crystal & system & theory & remark & result \\
\hline
Cu + Zr system (two neutral atoms in free space) & spin-polarized (unrestricted), lowest state found & scalar-relativistic LDA & unlike r2SCAN's & net number of unpaired spins (0.6 Å apart) 3 \\
K + Ca system (two neutral atoms in free space) & spin-polarized (unrestricted), lowest state found & scalar-relativistic r²SCAN & - & net number of unpaired spins (3.25 Å apart) 1; net number of unpaired spins (3.5 Å apart) 1; net number of unpaired spins (3.75 Å apart) 1 \\
Kr + Sb system (two neutral atoms in free space) & spin-polarized (unrestricted), lowest state found & scalar-relativistic r²SCAN & - & net number of unpaired spins (0.7 Å apart) 3; net number of unpaired spins (0.8 Å apart) 1; net number of unpaired spins (0.9 Å apart) 1; net number of unpaired spins (1 Å apart) 1; net number of unpaired spins (1.1 Å apart) 1; net number of unpaired spins (1.2 Å apart) 1 \\
an isolated pair of neutral Sr and Sn atoms & lowest electronic state found, spin-unrestricted & scalar-relativistic r²SCAN & - & net number of unpaired spins (1.3 Å apart) 0.00; net number of unpaired spins (1.4 Å apart) 0.00; net number of unpaired spins (1.5 Å apart) 0.00; net number of unpaired spins (1.6 Å apart) 0.00; net number of unpaired spins (1.8 Å apart) 0.00; net number of unpaired spins (2 Å apart) 0.00 \\
an isolated pair of neutral Ga and Pd atoms & lowest electronic state found, spin-unrestricted & scalar-relativistic CCSD(T) & unlike r2SCAN's & net number of unpaired spins (1 Å apart) 1 \\
an isolated pair of neutral Si and Cd atoms & lowest electronic state found, spin-unrestricted & scalar-relativistic r²SCAN & - & net number of unpaired spins (1.1 Å apart) 2; net number of unpaired spins (1.2 Å apart) 2; net number of unpaired spins (1.3 Å apart) 2; net number of unpaired spins (1.4 Å apart) 2; net number of unpaired spins (1.5 Å apart) 2; net number of unpaired spins (1.6 Å apart) 2 \\
C + Cs system (two neutral atoms in free space) & spin-polarized (unrestricted), lowest state found & scalar-relativistic r²SCAN & - & net number of unpaired spins (0.15 Å apart) 1; net number of unpaired spins (0.2 Å apart) 1; net number of unpaired spins (0.25 Å apart) 1; net number of unpaired spins (0.3 Å apart) 1; net number of unpaired spins (0.35 Å apart) 1; net number of unpaired spins (0.4 Å apart) 1 \\
Si + Lu system (two neutral atoms in free space) & spin-polarized (unrestricted), lowest state found & scalar-relativistic r²SCAN & spin-contaminated, so the true ground state's may differ & net number of unpaired spins (2.2 Å apart) 1 \\
P + Ag system (two neutral atoms in free space) & spin-polarized (unrestricted), lowest state found & scalar-relativistic r²SCAN & - & net number of unpaired spins (0.6 Å apart) 0.00; net number of unpaired spins (0.7 Å apart) 0.00; net number of unpaired spins (0.8 Å apart) 2; net number of unpaired spins (0.9 Å apart) 2; net number of unpaired spins (1 Å apart) 2; net number of unpaired spins (1.1 Å apart) 2 \\
an isolated pair of neutral Fe and Bi atoms & lowest electronic state found, spin-unrestricted & scalar-relativistic MP2 & less sure, as one determinant describes the pair poorly; unlike r2SCAN's & net number of unpaired spins (1.5 Å apart) 5 \\
Sc + As system (two neutral atoms in free space) & spin-polarized (unrestricted), lowest state found & scalar-relativistic CCSD(T) & less sure, as one determinant describes the pair poorly; unlike r2SCAN's & net number of unpaired spins (1.3 Å apart) 0.00 \\
an isolated pair of neutral Rb and Y atoms & lowest electronic state found, spin-unrestricted & scalar-relativistic LDA & unlike r2SCAN's & net number of unpaired spins (0.3 Å apart) 2; net number of unpaired spins (0.9 Å apart) 0.00; net number of unpaired spins (1.2 Å apart) 2; net number of unpaired spins (1.3 Å apart) 2; net number of unpaired spins (1.4 Å apart) 2; net number of unpaired spins (1.5 Å apart) 2 \\
Mn + Re system (two neutral atoms in free space) & spin-polarized (unrestricted), lowest state found & scalar-relativistic r²SCAN & - & net number of unpaired spins (1.3 Å apart) 2; net number of unpaired spins (1.4 Å apart) 2; net number of unpaired spins (1.5 Å apart) 2; net number of unpaired spins (1.6 Å apart) 2 \\
K + V system (two neutral atoms in free space) & spin-polarized (unrestricted), lowest state found & scalar-relativistic r²SCAN & - & net number of unpaired spins (0.2 Å apart) 0.00; net number of unpaired spins (0.25 Å apart) 2; net number of unpaired spins (0.3 Å apart) 2; net number of unpaired spins (0.35 Å apart) 2; net number of unpaired spins (0.4 Å apart) 0.00; net number of unpaired spins (0.45 Å apart) 0.00 \\
an isolated pair of neutral Be and S atoms & lowest electronic state found, spin-unrestricted & scalar-relativistic PBE0 & unlike r2SCAN's & net number of unpaired spins (0.07 Å apart) 0.00 \\
an isolated pair of neutral Ge and Cd atoms & lowest electronic state found, spin-unrestricted & scalar-relativistic LDA & the basis may hold a barely bound electron too tightly; unlike r2SCAN's & net number of unpaired spins (0.35 Å apart) 2 \\
Xe + La system (two neutral atoms in free space) & spin-polarized (unrestricted), lowest state found & scalar-relativistic Hartree-Fock & unlike r2SCAN's & net number of unpaired spins (0.9 Å apart) 1; net number of unpaired spins (1.8 Å apart) 3; net number of unpaired spins (2.6 Å apart) 3; net number of unpaired spins (2.8 Å apart) 3 \\
Ne + Te system (two neutral atoms in free space) & spin-polarized (unrestricted), lowest state found & scalar-relativistic Hartree-Fock & unlike r2SCAN's & net number of unpaired spins (0.3 Å apart) 0.00; net number of unpaired spins (2 Å apart) 2 \\
Ru + La system (two neutral atoms in free space) & spin-polarized (unrestricted), lowest state found & scalar-relativistic LDA & unlike r2SCAN's & net number of unpaired spins (0.6 Å apart) 3; net number of unpaired spins (0.7 Å apart) 3 \\
an isolated pair of neutral Ru and Ir atoms & lowest electronic state found, spin-unrestricted & scalar-relativistic CCSD(T) & unlike r2SCAN's & net number of unpaired spins (1 Å apart) 5 \\
Pd + I system (two neutral atoms in free space) & spin-polarized (unrestricted), lowest state found & scalar-relativistic r²SCAN & - & net number of unpaired spins (0.8 Å apart) 1; net number of unpaired spins (0.9 Å apart) 1; net number of unpaired spins (1 Å apart) 1; net number of unpaired spins (1.1 Å apart) 1; net number of unpaired spins (1.2 Å apart) 1; net number of unpaired spins (1.3 Å apart) 1 \\
Ar + Xe system (two neutral atoms in free space) & spin-polarized (unrestricted), lowest state found & scalar-relativistic LDA & unlike r2SCAN's & net number of unpaired spins (1.3 Å apart) 0.00 \\
Sr + Ba system (two neutral atoms in free space) & spin-polarized (unrestricted), lowest state found & scalar-relativistic PBE0 & unlike r2SCAN's & net number of unpaired spins (0.6 Å apart) 2; net number of unpaired spins (1.3 Å apart) 4; net number of unpaired spins (1.5 Å apart) 2; net number of unpaired spins (1.6 Å apart) 2; net number of unpaired spins (3.5 Å apart) 0.00 \\
homonuclear pair of neutral rubidium atoms in isolation & spin-polarized (unrestricted), lowest state found & scalar-relativistic r²SCAN & - & net number of unpaired spins (2.2 Å apart) 0.00; net number of unpaired spins (2.4 Å apart) 0.00; net number of unpaired spins (2.6 Å apart) 0.00; net number of unpaired spins (2.8 Å apart) 0.00; net number of unpaired spins (3 Å apart) 0.00; net number of unpaired spins (3.25 Å apart) 0.00 \\